Simulation summary

When the (110) surface plane of Fe1 Ga1 Rh1 Zr1 in F-43m, cubic (4.3 Å thick layer) is calculated with r2SCAN, the magnetic moment is 0.44 μB per atom. We ran HISS on the (001) surface of Rb2PdN2O4Cl2 in Cmce (11.6 Å film) and found that its calculated band gap is 4.60 eV. When the (110) surface plane of zinc polonide in F-43m, cubic (20.0 Å thick layer) is calculated with optB86b-vdW, the ionization energy is 4.80 eV. When neutral V_Ni (site 2 of 2) in Ge1 Ni3 Pd2 Si3 in Amm2, orthorhombic (pure-element reservoirs, 36-atom supercell) is calculated with HSE06 (remark: doubtful: it includes the strain energy of another functional's geometry), the formation energy is 1.42 eV.